Simulation summary

rhombohedral CTe₁₄ [R-3m, no. 166] was studied in LDA+SOC, where its direction-averaged hole mass m_h (harmonic mean) equals 0.470 m_0.
tetragonal Au₄Cu₃In [I4/mmm, no. 139] (+0.8% strain applied along the [100] axis) was studied in DFT-r2SCAN, where its c-axis lattice parameter equals 14.34 angstrom, its density equals 14.41 g/cm3, its avg. NN distance r_NN equals 2.710 angstrom, its shortest bond length from In to its first coordination sphere equals 2.841 angstrom, its distance from indium to the furthest atom in its first coordination sphere equals 2.963 angstrom and its mean strain normal to the load axis equals -0.401 %.